{"compound": "LaYBiTe", "space_group": "R3m", "system": "neutral bismuth-on-yttrium antisite defect, 52-atom simulation cell", "method": "SCAN+rVV10", "density of states within about 0.4 eV of the Fermi level [states/eV per atom]": 0.426}
{"compound": "Sr₃Au₂Sn₄", "space_group": "C2/m", "method": "SOGGA", "density of states within about 0.4 eV of the Fermi level [states/eV per atom]": 0.405}
{"compound": "SnGe₈C", "space_group": "Cm", "method": "HSE", "density of states within about 0.4 eV of the Fermi level [states/eV per atom]": 0.052}
{"compound": "Zr₃N₂S", "space_group": "P6₃/mmc", "system": "neutral nitrogen self-interstitial, 48-atom simulation cell", "method": "DFT-LDA", "density of states within about 0.4 eV of the Fermi level [states/eV per atom]": 0.342}
{"compound": "Ba5InAl5", "space_group": "P-6m2", "system": "Ga substituting for Al (4-fold site), 1 in 15", "method": "GGA-PBEsol", "density of states within about 0.4 eV of the Fermi level [states/eV per atom]": 0.660}
{"compound": "BaAgGa₆", "space_group": "P4/mmm", "method": "HSE12s", "remark": "doubtful: the average over energy may be far from the value at the Fermi level itself, and can even change the other way", "density of states within about 0.4 eV of the Fermi level [states/eV per atom]": 0.261}
{"compound": "Pt₅Pd₃", "space_group": "R-3m", "system": "gold substitutional on palladium, site fraction 1/12", "method": "SOGGA", "density of states within about 0.4 eV of the Fermi level [states/eV per atom]": 1.551}
{"compound": "CaY₂Al₉", "space_group": "R-3m", "method": "revTPSS", "density of states within about 0.4 eV of the Fermi level [states/eV per atom]": 0.457}